First-principles data

RPBE//r2SCAN+rVV10 run on α-cristobalite SiO2(101) with 4.9 single silanols per nm², reaction O-SbBr2* + H2O → O-SbBr(OH)* + HBr (co-reactant's ligand exchange; following O-H* + SbBr3 → O-SbBr2* + HBr; the grafted Sb is bonded to one O of the surface), 1.63 nm² cell (remark: not checked against measurements) finished: ΔE_ads before reaction (negative if bound) = -0.23 eV, overall reaction energy, from separated reactants to separated products = 0.51 eV, product-complex energy relative to the separated reactants (products adsorbed, not yet desorbed) = 0.49 eV, energy needed to release the adsorbed product into the gas phase = 0.02 eV